Task: estimate the r²SCAN+rVV10 result for a free-standing (101) film of 5 cation layers cut from tetragonal (P42/nmc) Hf0.5Zr0.5O2 (indexed on a 3.6 × 3.6 × 5.2 Å cell, Hf and Zr in alternate planes, 1×2 cell, bare) (remark: not checked against measurements).
Answer: surface stress f along the 7.16 Å cell axis (f > 0 for tension) 3.39 N/m, diagonal component of the surface stress tensor perpendicular to the 7.16 Å lattice vector (tension taken as positive) 4.66 N/m and absolute shear surface stress along the 7.16 Å lattice vector 0.01 N/m

Task: estimate the transition-state theory on rev-vdW-DF2//r²SCAN+rVV10 result for MoOF4 adsorbed on Cu₂O(100) with 5.6 bridging OH/nm² (model of native copper oxide) (at a gas pressure of 10 Pa, in a 1.43 nm² simulation cell) (remark: not checked against measurements; an electron probably moves on adsorption).
Answer: log10 of the equilibrium fractional coverage of the molecular (non-dissociated) precursor state at 250 °C, ignoring its reactions -1.3

Q: What does a collision-limit estimate on ωB97M-V//PBE0-D3(BJ) give for the gas-phase reaction NbO(OMe)3 → NbO(OMe)2 + OMe (remark: not checked against measurements)?
A: The maximum possible log10 k∞ at 200 °C, k∞ in s⁻¹ is -29.0, the maximum possible log10 k∞ at 300 °C, k∞ in s⁻¹ is -20.5 and the maximum possible log10 k∞ at 400 °C, k∞ in s⁻¹ is -14.6.

Task: estimate the DFT-HSE06 result for V_{In} in IGZO in P2/m (cation-ordered structure, In site coordinated by 6 O, average distance 2.19 Å, total magnetic moment 2 μB for q = -1 and 1 μB for q = -2) (remark: one charge is never the lowest (negative U); the carrier changes its orbital on the way; from an extrapolated curve; such barriers missed their lab check, and real ones can be far lower).
Answer: ΔEb for electron capture, q = -1 (classical, from potential energy curves along the configuration coordinate) 0.05 eV, electron capture barrier from Marcus theory (initial charge state -1) 0.09 eV, classical barrier for hole capture at charge state -2 (configuration-coordinate diagram) 0.02 eV and Marcus-theory energy barrier to hole capture, initial charge -2 0.01 eV

Q: What does HSE06 ΔSCF on r²SCAN+rVV10 geometries give for a surface O atom (bonded to H and 2 Zr; 0.1 Å above the adsorbate-free surface's top heavy atom) beside reacted HCOOH (split into CHO2 (on Zr) and H (on O)) on clean monoclinic ZrO₂(1̄11) slab (coverage 0.75 × 10¹⁴ cm⁻²) (remark: its lab check passed, but had no case like this; other products may be lower)?
A: The O 1s core ionization energy (relative to the vacuum level of the surface with no adsorbate, calibrated using one experimental peak) is 536.74 eV and the oxygen 1s core-electron binding energy shift (ΔCEBE) from the same level in the substrate is 1.57 eV.

Q: What does RPBE//rev-vdW-DF2 give for cyclo[CCHCHCHCH](ads) → CHCHCHCHC(ads) on Ru(101̄5) (remark: not checked against measurements)?
A: The reaction energy for separately adsorbed reactants and products is -0.06 eV.

Q: What does a collision-limit estimate on CCSD(T)//PBE0-D3(BJ) give for the gas-phase reaction BH2 → BH + H (remark: not checked against measurements)?
A: The maximum possible log10 k∞ at 200 °C, k∞ in s⁻¹ is -21.2, the maximum possible log10 k∞ at 300 °C, k∞ in s⁻¹ is -14.7 and the maximum possible log10 k∞ at 400 °C, k∞ in s⁻¹ is -10.2.

Task: estimate the r²SCAN+rVV10 result for wurtzite AlN with Zn on 2.08% of the cation sites and O on 2.08% of the anion sites (unstressed single-domain crystal, disorder represented by a single Al₄₇ZnN₄₇O quasirandom cell) (remark: this method missed its lab check).
Answer: piezoelectric charge constant d33 5.1 pm/V, piezoelectric charge constant d31 -2.1 pm/V, piezoelectric charge constant d15 -2.6 pm/V and substrate-clamped piezoelectric response d33,f along c 3.93 pm/V

Task: estimate the transition-state theory on r²SCAN+rVV10 result for the reaction MoO2Cl2 → MoOCl2* + O* at a full inhibitor layer of trichloro(propyl)silane (bound by Si(nPr)Cl3 → SiC3H7* + 3 Cl*; 2.0 per nm²) on bare Mo(110) surface (at a gas pressure of 10 Pa, in a 1.54 nm² simulation cell) (remark: not checked against measurements; the inhibitors move aside, over an unknown barrier; the product can fall back, so it assumes a further step that takes 1 s; with estimated vibrations).
Answer: common logarithm of the net per-site reaction rate in s⁻¹ at 250 °C, competition from other reactions ignored 0.9, common logarithm of the net per-site reaction rate in s⁻¹ at 400 °C, competition from other reactions ignored -2.5 and common logarithm of the net per-site reaction rate in s⁻¹ at 550 °C, competition from other reactions ignored -4.6

Task: estimate the DFT-HSE06 result for Cl on O's site in amorphous In-Ga-Zn oxide (In:Ga:Zn = 2:1:2) (at an O site originally bonded to Ga at 1.82 Å, In at 2.17 Å, In at 2.27 Å, In at 2.31 Å, Fermi level at the conduction band minimum, against ½Cl2 and ½O2) (remark: a learned potential made the glass; not checked against measurements; one site in one model).
Answer: formation energy in charge state +1 2.45 eV and formation energy in charge state -1 4.55 eV

Task: estimate the DFT-r2SCAN result for an H atom (of a hydroxyl; nearest O at 1.004 and 1.61 Å; its O has Ga at 1.89 Å (which has 5 O), Ga at 1.90 Å (5 O)) at interstitial H (charge +1; as a hydroxyl; nearest metals Zn at 2.4 Å, Ga at 2.6 Å, Ga at 2.6 Å, Zn at 2.8 Å and Zn at 2.8 Å) in a-Ga-Zn-O (cation ratio Ga:Zn = 5:1) (remark: such values missed their lab check, which had only other elements; a learned potential made the glass).
Answer: C_Q(²H) 0.179 MHz and electric-field-gradient (EFG) asymmetry η 0.11

Q: What does RPBE give for Cu self-diffusion along the coincidence interface of Cu(111) with C-terminated 3C-SiC(-1-1-1) (commensurate 13:9 interface supercell, rotated 13.9°, SiC strained -1.4%/-1.4%) (remark: the same calculation in r2SCAN missed its lab check; an idealized interface; may depend on the cell's width)?
A: The Em of the Cu self-interstitial along [1̄01] is 0.55 eV and the Em of the Cu self-interstitial along [12̄1] is 0.55 eV.

Q: What does PBEsol on rescaled r²SCAN geometries give for a free-standing 0.6 nm diameter [111] nanowire of Mo3Al in Pm-3n (16 atoms per repeat, as Al4Mo12) (remark: functionals differ widely on its moments; its moments gain little, and may vanish with more k-points)?
A: The largest local magnetic moment on any atom is 0.07 Bohr magnetons, the lowest signed atom-resolved magnetic moment (positive along the largest moment) is 0.00 Bohr magnetons and the summed site magnetic moments Σm_i per 16-atom cell is 0.29 Bohr magnetons.

Task: estimate the ωB97M-V/SMD//B3LYP-D4 result for the aqueous cleavage of the Ge-H bond of Ge(GeH3)3-H (a cluster model of germanium) by HF2⁻ (3 further explicit waters, etchant at 1 mol/L, direct path with no adduct) (remark: this method missed its lab check; ωB97M-V's barriers for Ge and SiGe are far above those from measured etch rates).
Answer: ΔG‡ at 25 °C (maximum rise in G from the reactants or any prior minimum) 135.1 kJ mol⁻¹, common logarithm of the transition-state theory (TST) rate per bond per second in 1 molar etchant at 25 °C -10.9 and Eyring log(k2/M⁻¹ s⁻¹) per bond at 25 °C and infinite dilution -10.9

Q: What does r²SCAN+rVV10 give for polar orthorhombic (Pca21) Hf0.5Zr0.5O2 with Ga on 12.5% of the cation sites and Nb on 12.5% of the cation sites (stress-free, one quasi-random Hf12Zr12Ga4Nb4O64 cell, lowest unconstrained path found for polarization reversal in 32 formula units) (remark: not checked against measurements; the saddle is unconfirmed)?
A: The ferroelectric switching energy barrier is 5.2 meV per formula unit.

Task: estimate the DFT-r2SCAN result for an O atom (of a hydroxyl; neighbours In at 2.11 Å (which has 5 O), Zn at 2.12 Å (4 O), Zn at 2.42 Å (5 O); H at 0.985 Å; 0.99 Å from the defect) at interstitial H (charge -1; as a hydroxyl; nearest metals Zn at 2.3 Å, Ga at 2.5 Å, In at 2.5 Å, Zn at 2.7 Å and Ga at 2.8 Å) in amorphous InGaZnO_x (In/Ga/Zn molar ratio 4/1/1) (remark: such values missed their lab check; a learned potential made the glass; it may ionize in a larger cell; metals trap two of the electrons, and in HSE06 such forms are almost never as stable as charge +1).
Answer: nuclear quadrupole coupling constant C_Q of ¹⁷O -5.06 MHz and electric-field-gradient (EFG) asymmetry η 0.77

Q: What does r²SCAN+rVV10 give for Ta_5 cluster on the bare buckled-dimer Si(100) surface in its p(2×2) cell (lowest-energy non-flat-lying structure) (remark: an atom lies within the surface)?
A: The shortest Ta-Ta internuclear distance in the cluster is 2.56 Å, the distance to the nearest surface Si atom is 2.51 Å, the Bader charge transfer from the cluster to the support (positive when the cluster loses electrons) is 2.94 e, the ms of the cluster (Hirshfeld, net) is 0.4 Bohr magnetons and the cluster adhesion energy referenced to the unrelaxed gas-phase cluster in its supported shape (positive means bound) is 15.55 eV.

Q: What does ωB97X-D3(BJ) give for the transition state of the gas-phase oxygen transfer MoO2I2 + CO → MoOI2 + CO2 (singlet PES)?
A: The magnitude of ν_imag is 573 cm^-1, the Mo···C separation in the additional bonding contact between the reactants is 2.06 Å, the MBO of the extra Mo–C bond between the two reactants is 0.68 and the q_Hirshfeld (first reactant fragment) is -0.02 e.

Q: What does DFT-PBEsol give for wurtzite AlN with 16.7% Ca and 16.7% Zr on the cation sublattice (unstressed, disorder represented by a single Al₃₂Ca₈Zr₈N₄₈ quasirandom cell) (remark: the same calculation in HSE06 missed its lab check)?
A: The calculated Eg (counting any defect levels) is 1.6 eV.

Task: estimate the r²SCAN with HSE06 band edges result for Cᵢ in corundum (aluminum oxide) (remark: a lower state may be missing).
Answer: maximum stable charge state, q_max 4 e and lowest value of q among the stable charge states -2 e

Task: estimate the binary-encounter-Bethe (BEB) theory on Hartree-Fock orbitals with an ωB97M-V threshold result for gaseous ClCN (name: cyanogen chloride).
Answer: σ_max (total electron-impact ionization) 5.75 Å²

Task: estimate the scalar-relativistic r²SCAN result for a single gas-phase pair of neutral Li and Y atoms (lowest state identified, spin-unrestricted SCF).
Answer: expectation value of the total spin-squared operator S² at r = 0.8 Å 2.02, expectation value of the total spin-squared operator S² at r = 0.9 Å 2.03, expectation value of the total spin-squared operator S² at r = 1 Å 2.03, expectation value of the total spin-squared operator S² at r = 1.1 Å 2.04, expectation value of the total spin-squared operator S² at r = 1.2 Å 2.06 and expectation value of the total spin-squared operator S² at r = 1.3 Å 2.07

Task: estimate the ωB97M-V//ωB97X-D3(BJ) result for the gas-phase dissociative ionization e⁻ + SbFCl2 → SbFCl⁺ + Cl + 2 e⁻ (remark: not checked against measurements).
Answer: thermochemical onset at 0 K 11.93 eV

Task: estimate the optB88-vdW//rev-vdW-DF2 result for the breakup of surface-bound Ti(CH₃CH(CH₂)CH₃)I3 into TiI₃ and CH₃CH(CH₂)CH₃ adsorbates on aluminum-terminated gamma-TiAl(110) (remark: this method puts whole depositions too far uphill).
Answer: reaction energy for separately adsorbed reactants and products 0.02 eV

Q: What does DFT-r2SCAN give for Sc₃Cu₄Ge₄ in Immm (axes labelled in order of increasing length, a to c)?
A: The lattice parameter a is 4.004 Å, the b is 6.509 Å and the c lattice constant is 13.280 Å.

Task: estimate the DFT (LDA) result for polar orthorhombic (Pca21) HfO₂ with Ba on 3.12% of the cation sites and compensating vacancies on 1.56% of the O sites (biaxially strained (-2%) (111) film, single Hf₃₁BaO₆₃ SQS, coherent polarization reversal by exchange of the polar and nonpolar spacer layers) (remark: the same calculation in r2SCAN+rVV10 missed its lab check; real films switch at far lower fields).
Answer: ideal coercive field from the steepest point of the switching energy profile, forward 13.5 MV/cm and intrinsic coercive field from the maximum slope of the switching path, backward 7.8 MV/cm

Task: estimate the rev-vdW-DF2 result for Co(CH₂CCH₂)(CO)₂/Co(0001) (remark: this method missed its lab check; some starts fell apart, so it may be short-lived).
Answer: formation energy w.r.t. Co(s) + CH₄(g) + H₂O(g) + H₂(g) 5.54 eV

Q: What does DFT-r2SCAN give for Ti_{Pt} in platinum silicide in Pnma (remark: not checked against measurements; the crystal distorts easily, so it may depend on the cell)?
A: The E_f − E_f,min for Ti sites, Pt-rich limit bounded by zero native defect formation energy is 0.00 eV, the E_f − E_f,min for Ti sites, Si-rich limit bounded by zero native defect formation energy is 0.00 eV and the relative formation energy of Ti (most stable site = 0) at chemical potentials midway between the two limits is 0.00 eV.

Task: estimate the PBEsol+SOC + Landauer transport result for the Al impurity in a Σ5(001) twist boundary of FCC Ir (substitutional solute on the Ir site, 1.35 atoms nm⁻²) (remark: the same calculation in r2SCAN missed its lab check on pure metals' clean boundaries; may not be converged).
Answer: change in specific resistance relative to the clean grain boundary 0.045 fΩ m², AR 0.657 fΩ m², average reflection probability R 55.8 % and Landauer conductance per unit area 0.8495 ×10¹⁵ S/m²

Task: estimate the HSE06 on r²SCAN+rVV10 geometries result for an antiparallel bilayer of WSi2N4 on MoSi2N4 in AbBcBbA CbBaBbC stacking (bottom-up stacking notation, uppercase anions, strained into a commensurate 1×1 cell) (remark: not checked against measurements).
Answer: valence band edge Ev at the zone centre relative to the vacuum above the top surface -5.570 eV, VBM weight on layer 1 from the bottom 2 %, VBM weight on layer 2 from the bottom 98 %, vacuum-aligned CBM at K (top-side vacuum reference) -3.502 eV, layer-resolved CBM weight (layer 1, numbered bottom to top) 100 % and layer-resolved CBM weight (layer 2, numbered bottom to top) 0.00 %

Task: estimate the r²SCAN+SOC + a Boltzmann size-effect model result for W₂CoB₂ in Immm (Fuchs–Sondheimer p = 0, no grain-boundary scattering, averaged over orientations) (remark: not checked against measurements; its bulk resistivity comes from a calculation that missed its lab check).
Answer: thin-film resistivity at 295 K and 5 nm thickness 32.8 μΩ cm, thin-film resistivity at 295 K and 10 nm thickness 26.9 μΩ cm, thin-film resistivity at 295 K and 20 nm thickness 24.0 μΩ cm and thin-film resistivity at 295 K and 50 nm thickness 22.3 μΩ cm

Q: What does DFT (LDA) give for SrTiO₃ (perovskite, 8 f.u. cell, 5 Sn in place of Ti) (P1, one SQS, σij = 0, pseudocubic frame with a ≤ b ≤ c) (remark: not checked against measurements)?
A: The lattice parameter a is 3.939 Å, the b is 3.949 Å, the c lattice parameter is 3.960 Å, the cell volume divided by the number of formula units is 61.59 Å^3, the average bond angle at anions shared by neighboring octahedra is 161.0 deg and the maximum deviation of the cell angles from 90° is 0.2 deg.